PBEsol run on Co3Ir3La2Rh4 in Imm2 finished: magnetization M = 0.4 μB per atom
HSE06 run on Rh2Ru(11-20) surface in P-3m1, 6.7 Å film finished: electronic DOS in a window of about ±0.2 eV centered on the Fermi energy = 0.790 states/eV per atom
HISS run on Cd2Hg2STe3 in Cm, (010) surface, 9.0 Å film (remark: doubtful: it includes the strain energy of another functional's geometry) finished: surface energy = 0.2 J/m²
PBEsol run on BaCa2Br6 in P-31m, (11-20) surface, 14.7 Å film finished: calculated smallest direct gap = 4.424 eV
HSE06 run on AuCu3-type TbTl3 (remark: not the ground state) finished: magnetization M = 1.5 μB per atom
HSE06 run on Pt2Ru(001) surface in I4/mmm, 5.8 Å film (remark: doubtful: it includes the strain energy of another functional's geometry) finished: surface energy = 1.8 J/m²
HSE06 run on CoIr5Rh4(110) surface in P4/mmm, 7.6 Å film finished: electronic DOS in a window of about ±0.2 eV centered on the Fermi energy = 0.650 states/eV per atom, spin polarization around the Fermi energy = -12.97 %, largest on-site spin moment = 2.369 μB
LDA run on AsCsH2(010) surface in Cm, 14.8 Å film (remark: doubtful: it includes the strain energy of another functional's geometry) finished: surface energy = 0.2 J/m²